First-principles data

compound	space group	theory	computed direct band gap [eV]
Pb3O4	P42/mbc	AM05	1.28